Computed values

Task: estimate the PBEsol result for Au7Pt in Fm-3m.
Answer: bulk modulus B0 189 GPa